Computed values

BaCaZrSnO6 [F-43m] was studied in r²SCAN, where its average volume per atom equals 13.9 A^3/atom.